atomic Si adsorbate on the Rh(111) slab, silicon in the energetically favored site, area density 1.8 nm⁻² / RPBE on rescaled rev-vdW-DF2 geometries (remark: the same calculation in rev-vdW-DF2 missed its lab check on pure metals) / adsorption energy (Si taken from solid Si, negative if exothermic) -1.14 eV
the aqueous conversion of [Ti(SO4)(H2O)5]²⁺ (pentagonal bipyramidal, singlet, ligand bound by 2 sulfuryl O) to [Ti(HSO4)(OH)(H2O)4]²⁺ (octahedral, singlet, ligand bound by 1 sulfuryl O, protonated at sulfuryl O), balanced by liquid water; ligand, in any protonation state: sulfate / PBE0-D3(BJ)/SMD//B3LYP-D4 with no outer waters (remark: not checked against measurements) / standard Gibbs free energy change at 25 °C -6.8 kJ mol⁻¹
monoclinic Hf$_{0.5}$Zr$_{0.5}$O$_{2}$ (P21/c) with uncompensated O vacancies on 3.12% of O sites, fully relaxed, single Hf$_{16}$Zr$_{16}$O$_{62}$ SQS / r2SCAN+rVV10 (remark: not checked against measurements) / smallest pseudocubic lattice constant 5.100 Å / middle pseudocubic lattice parameter 5.212 Å / pseudocubic long-axis length 5.251 Å
gas-phase dissociation GaMe(OSiMe3)⁺ → Ga(OSiMe3)⁺ + CH3 / ωB97M-V//ωB97X-D3(BJ) (remark: not checked against measurements) / dissociation energy D_0 3.28 eV
a-InGaZnO$_{4}$ obtained at a quenching rate of 270 K ps⁻¹, Ga atom (bonded to 4 O at 1.83 to 1.86 Å), no defects, quench #3 / HSE06 on r2SCAN geometries (remark: such values missed their lab check; a learned potential made the glass) / nuclear quadrupole coupling constant C_Q of ⁷¹Ga 10.0 MHz
amorphous indium gallium zinc oxide with an atomic ratio of In:Ga:Zn = 1:3:2, Ga atom (bonded to 4 O at 1.82 to 1.89 Å) (the highest in coupling of 3 such), no defects, quench #1 / HSE06 on r2SCAN geometries (remark: such values missed their lab check; a learned potential made the glass) / nuclear quadrupole coupling constant C_Q of ⁷¹Ga 23.1 MHz
reaction CH$_{3}$C(CH$_{2}$)NC(CH$_{3}$)NC(CH$_{2}$)CH$_{2}$(a) → CH$_{2}$C(CH$_{2}$)NC(CH$_{3}$)NC(CH$_{2}$)CH$_{2}$(a) + H(a) on δ-Ni$_{2}$Si(100), Ni termination, b < a < c axis convention / optB88-vdW//rev-vdW-DF2 (remark: the same calculation in rev-vdW-DF2 missed its lab check) / barrier height from the adsorbed reactant to the transition state 0.82 eV
amorphous indium gallium zinc oxide with an atomic ratio of In:Ga:Zn = 1:1:2, O atom (bonded to 2 In and 2 Zn at 1.94 to 2.14 Å), no defects, quench #3 / r2SCAN with semicore states (remark: such values missed their lab check; a learned potential made the glass) / C_Q (e²qQ/h) of ¹⁷O 2.65 MHz
GaAs (F$\bar{4}$3m), interstitial Zn at the core of the 90° Shockley partial dislocation with As core atoms, Burgers vector 1/6⟨112⟩, line along ⟨110⟩, glide plane (111), core structure: glide set, with the double-period reconstruction, one defect per 16.0 Å of line / HSE06 on r2SCAN geometries (remark: not checked against measurements) / thermodynamically stable defect charge state at the core, midgap Fermi level -2 e / most stable charge state in the bulk with the Fermi level at mid-gap 2 e / charge transition level ε(+2/0) in the bulk, relative to the VBM 0.78 eV
H$_{2}$PO$_{4}$⁻-promoted hydrolytic scission of the Si–N bond of the Si3N4 model cluster Si(NHSiH$_{3}$)$_{2}$(NH$_{2}$)-NH$_{2}$ in water, with 3 extra explicit water molecules and 1 M etchant, via an associative route / ωB97M-V/SMD//B3LYP-D4 (remark: this method missed its lab check) / electronic energy of the third intermediate (an adduct) with respect to the isolated reactants -82.3 kJ mol⁻¹ / electronic energy of the fourth saddle point (hydrogen transfer) measured from the separated-reactant limit -81.8 kJ mol⁻¹ / ΔE(INT4, adduct) vs. separated reactants -102.1 kJ mol⁻¹ / electronic energy of the fifth transition state (Si–O bond breaking) relative to the isolated reactants -50.8 kJ mol⁻¹ / electronic energy of INT5 (adduct) relative to the isolated reactants -97.3 kJ mol⁻¹ / electronic energy of the sixth transition state relative to the separated reactants (Si-N breaks) -65.2 kJ/mol
(411) twin boundary in rutile TiO2 / GGA-PBEsol (remark: from thin grains and few k-points, so it can be tenths of an eV off; the two grains' band edges are offset, which narrows the gap; may depend on the cell's size; a lower structure may exist; the boundary is a wide layer) / highest occupied level vs. bulk VBM -0.23 eV / energy of the lowest empty state relative to the bulk conduction-band edge 0.14 eV
gas-phase reaction Al(N(CH3)2)2(hfac) → Al(CH3NCH2)(hfac) + HN(CH3)2, hfac: hexafluoroacetylacetonate / r2SCAN+rVV10//PBE0-D3(BJ) (remark: the same calculation in ωB97M-V missed its lab check on main-group barriers; the saddle lies below the separated products) / single-step activation enthalpy at 298 K 208.1 kJ mol⁻¹
gaseous Ti(C11H20N3)(iPr-guan)(NMe2)2 (C11H20N3 has SMILES CC(C)(C)n1ccn(C(C)(C)C)c1=[N-]), from the crystal with space group P212121, 4 formula units per primitive cell / rev-vdW-DF2 / dipole moment 4.52 D / average titanium–nitrogen bond length 2.030 Å
wurtzite GaN, substitutional P on the N site paired with interstitial N (P$_{\mathrm{N}}$–N$_{\mathrm{i}}$), energetically preferred configuration in each charge state / r²SCAN (remark: not checked against measurements) / lowest principal elastic dipole moment at charge +1 and E$_{F}$ = E$_{v}$ (positive sign: defect expands the lattice) 11.3 eV / intermediate principal value of the elastic dipole tensor (positive = expansive) for charge state +1, Fermi level at the VBM 21.1 eV / highest principal component of the elastic dipole tensor, P$_{max}$ (charge state +1, Fermi level at the valence band maximum, positive for expansion of the host) 36.6 eV
gaseous Mo(CO)4(OH2), name: aquatetracarbonylmolybdenum / ωB97M-V without VV10//ωB97X-D3(BJ) / dipole moment 7.47 D
the aqueous cleavage of the Si-N bond of Si(OH)3-NHSiH3 (a cluster model of silicon nitride) by F⁻ with NH4⁺, 3 further explicit waters, etchant at 1 mol/L, its parts already together, associative path / ωB97M-V/SMD//B3LYP-D4 (remark: this method missed its lab check) / free energy of the pre-reaction complex with respect to the isolated reactants at 25 °C 7.0 kJ mol⁻¹ / Gibbs free energy change at 25 °C from the separated reactants to transition state 1 (Si-F bond-forming step) 34.9 kJ mol⁻¹ / free energy of intermediate 1 (adduct) at 25 °C with respect to the separated reactants 24.6 kJ mol⁻¹ / Gibbs free energy change from the isolated reactants to the second transition state (hydrogen transfer) at 25 °C 38.5 kJ mol⁻¹ / Gibbs free energy of the second intermediate (adduct) relative to the separated reactants at 25 °C 15.4 kJ mol⁻¹ / Gibbs free energy of the product complex relative to the separated reactants at 25 °C -4.4 kJ mol⁻¹